Simulation summary

SiC (space group No. 160), two-dimensional structure, 1-layer by DFT (LDA) => mean electron effective mass 0.38 m_e
Ca2AlTaO6 (space group P21/c) by DFT-r2SCAN => mean electron effective mass 1.42 m_e
ZrSnPtS₆ (space group No. 8) by rVV10 => mean electron effective mass 0.98 m_e
Cd2SiGePAs3 (space group P1) by DFT-PBEsol => mean electron effective mass 0.04 m_e